Simulation summary

Within PBEsol, the Ta8Ir (110) surface (I4/mmm) (6.8 Å thick layer) is found to have a work function of 4.86 eV.
the Hf3Mn2Ag (110) surface (P4/mmm) (6.6 Å thick layer) was studied in WC, where its work function equals 3.75 eV.
Within PBEsol, the RuZn3 (100) surface (I4/mmm) (5.6 Å thick layer) is found to have a work function of 4.59 eV.
Within HSE06, a (100) film of Y2Mo2Ge2C (about 9 Å thick (on the ordered crystal's own axes), with Cr for the outermost Mo) (remark: doubtful) is found to have a work function of 3.36 eV.
the Nb5W3 (110) surface (P4/mmm) (9.1 Å thick layer) was studied in r2SCAN, where its work function equals 4.58 eV.
Within PBEsol, the Ta4Mo3 (0001) surface (R-3m) (19.6 Å thick layer) is found to have a work function of 3.80 eV.
The (001) surface of Nb4Au (C2/m) (16.2 Å film) was studied in r2SCAN+rVV10, where its work function equals 3.70 eV.
A neutral cadmium monovacancy (VCd) in a sheet of CdZn2Se3 (36-atom host supercell) was studied in PBEsol (remark: doubtful), where its work function equals 5.96 eV.
A 2D sheet of ordered ZrS0.5Se0.5Te (Pm) (2-layer slab) was studied in r2SCAN+D3(BJ), where its work function equals 4.96 eV.
the IrRh3 (111) surface (Pm-3m) (4.4 Å thick layer) was studied in HSE12s, where its work function equals 5.34 eV.
A neutral Sb vacancy (site 5 of 6) in a sheet of Sb6S4Te5 (30-atom cell) was studied in LDA (remark: doubtful), where its work function equals 5.33 eV.
Within PBEsol, the TiV2NiSi2 (11-20) surface (R-3m) (3.7 Å thick layer) is found to have a work function of 4.99 eV.